[HSE06 ΔSCF on r2SCAN geometries] zinc-blende SiGe (F-43m), S on Si's site, an ordered alloy, charge +2, atom: Ge with 3 Si at 2.41 Å and 1 S at 2.51 Å, 2.5 Å from the defect (remark: such values missed their lab check; one k-point can split like atoms by about 0.3 eV): Ge 2p binding energy shift with respect to the pristine bulk = 1.31 eV